Calculations on tetragonal GaNaF$_{4}$ (No. 88) with r2SCAN0 yield a theoretical minimum direct band gap of 9.40 eV, a mass per unit volume of 3.89 g/cc and a formation energy ΔE$_{cp}$ relative to the most competing phases of 49 meV per atom. Calculations on triclinic W$_{3}$Te$_{2}$S$_{15}$ (No. 1) with r2SCAN+rVV10 yield a mass per unit volume of 4.30 g/cc, a formation energy ΔE$_{cp}$ relative to the most competing phases of 58 meV per atom and an E$_{coh}$ of 4.17 eV per atom.